Simulation summary

Calculations on N-decorated O vacancy near the interface of amorphous Al2O3 on amorphous InGaZnO4 (0.6 Å into the a-Al2O3 from interface 1) with HSE06 hybrid DFT (remark: one site in one model; a lower structure may be missing; a lower electronic state wasn't relaxed; includes a wider rearrangement of the stack; not checked against measurements) yield an Eb(N) at EF = EV of a-InGaZnO4 (vs. free N atom, Eb > 0 means bound) of 2.60 eV and a binding energy of N relative to a free N atom (positive if bound), Fermi level at midgap of amorphous InGaZnO4 of 1.29 eV.
Calculations on an O vacancy with added N near the interface of amorphous SiO2 on amorphous InGaZnO4 (model 2) (6.6 Å into the amorphous InGaZnO4 from interface 1) with HISS (remark: one site in one model; not checked against measurements) yield a N binding energy at fixed charge state q = 0 (free-atom reference, positive = bound) of 5.30 eV and a binding energy of N relative to a free N atom (positive if bound), Fermi level at the CBM of amorphous InGaZnO4 of 7.04 eV.